Computed values

## La$_4$SSbSe$_2$ (space group No. 69)
DFT (r2SCAN) results
average bond length from S to its 6 closest atoms: 3.046 angstrom

## LaNa$_2$S$_2$Te$_2$Y (space group No. 10)
DFT-PBEsol results
average bond length from S to its 6 closest atoms: 3.080 angstrom
average bond length from Te to its 6 closest atoms: 3.059 angstrom